Simulation summary

crystal & space group & measured & method & result \\
\hline
Ti4Ir3 & C2/m & - & DFT-PBEsol & density 12.34 g/cm3; energy relative to the most stable decomposition products 33 meV atom⁻¹; DOS at the Fermi level 0.83 per eV per atom \\
Nb4MoBeSi2 & I4/mcm & - & DFT (r2SCAN) & density 7.26 g/cm3; energy of cohesion 6.06 eV per atom; DOS at the Fermi level 0.595 per eV per atom \\
NbTc2N2 & R-3m & - & vdW-DF-cx & density 9.67 g/cm3; energy relative to the most stable decomposition products 94 meV atom⁻¹; DOS at the Fermi level 0.39 per eV per atom \\
Ga2AlO4 & Imma & - & DFT (r2SCAN) & density 5.31 g/cm3; energy relative to the most stable decomposition products 244 meV atom⁻¹; energy of cohesion 5.14 eV per atom; DOS at the Fermi level 0.16 per eV per atom \\
MgTi3N4 & Pm-3m & - & DFT (r2SCAN) & density 4.88 g/cm3; energy relative to the most stable decomposition products 8 meV atom⁻¹; DOS at the Fermi level 0.24 per eV per atom \\
Li3BO & R-3m & - & DFT (r2SCAN) & density 1.66 g/cm3; energy relative to the most stable decomposition products 118 meV atom⁻¹; energy of cohesion 3.92 eV per atom; DOS at the Fermi level 0.10 per eV per atom \\
LaTa3O9 & Pnma & - & DFT (r2SCAN) & density 8.65 g/cm3; energy relative to the most stable decomposition products -3 meV atom⁻¹; energy of cohesion 7.42 eV per atom \\
Zn11Se10 & P-4m2 & - & r²SCAN+rVV10 & density 5.15 g/cm3; energy relative to the most stable decomposition products 57 meV atom⁻¹; energy of cohesion 2.90 eV per atom \\
ceria (CeO2) & Fm-3m & density 7.3 g/cm³ (given as specific gravity) & DFT (r2SCAN) & density 7.11 g/cm3; energy of cohesion 6.94 eV per atom \\
MgCo6Ge6 & P-62m & - & DFT (r2SCAN) & density 8.12 g/cm3; energy relative to the most stable decomposition products 47 meV atom⁻¹; energy of cohesion 4.19 eV per atom; DOS at the Fermi level 0.32 per eV per atom \\
NiGeS & Pca21 & - & r²SCAN+rVV10 & density 6.18 g/cm3; energy relative to the most stable decomposition products 8 meV atom⁻¹; energy of cohesion 4.45 eV per atom \\
MoTeSe & P63mc & - & r²SCAN+rVV10 & density 7.29 g/cm3; energy relative to the most stable decomposition products 24 meV atom⁻¹; energy of cohesion 4.24 eV per atom \\